Computed values

compound & symmetry & system & functional & cell spin magnetic moment [μ_B] & max. atomic spin moment m_s [μ_B] \\
\hline
bismuth vanadate & Pnna & tungsten substituting for vanadium (W(V)), substituted fraction x = 1/8 & r2SCAN+D3(BJ) & 1 & 0.402 \\